{"formula": "thermal Ru ALD (precursor: Ru(cymene)(chd), reactant: HCOOH, substrate: Ru(101̄5))", "case": "doses: 10 Pa for 2 s then 100 Pa for 10 s, with 5 s purges, chd: 1,3-cyclohexadiene, cymene: p-cymene", "xc": "a mean-field microkinetic model on r2SCAN+rVV10//rev-vdW-DF2 (worse than guessing on published processes)", "remark": "this model missed its lab check; every site acts as a step edge in the model; the precursor already loosens a ligand as it lands; the model has no sink for the precursor's carbon, so any that stays limits growth; no growth of Ru, with solid C favoured; that may be false, as this functional puts deposition too far uphill", "net growth per cycle (GPC) of Ru at 100 °C [atoms/nm²]": 0.00, "net growth per cycle (GPC) of Ru at 200 °C [atoms/nm²]": 0.00, "net growth per cycle (GPC) of Ru at 300 °C [atoms/nm²]": 0.00, "net growth per cycle (GPC) of Ru at 400 °C [atoms/nm²]": 0.00}